Simulation summary

r2SCAN+rVV10 gives the band of the twist of CH2 bonded to C and Ru (mixed with the rock of CH2 bonded to C and Ru; the higher in wavenumber of 2 such; one mode per cell) at the reacting site after the step Ru(dmbd)(CO)3 → Ru(dmbd)(CO)2* + CO (dmbd = 2,3-dimethylbutadiene) on (0001) surface of β-Si$_3$N$_4$ bearing 6.0 NH$_2$ and 6.0 NH per square nanometer (1.5 nm² surface cell) (remark: such values missed their lab check in r2SCAN+rVV10; the product may have lower forms) a harmonic normal-mode frequency of 841 cm⁻¹ and an ω$_{harm}$ (D in place of H) of 620 cm⁻¹.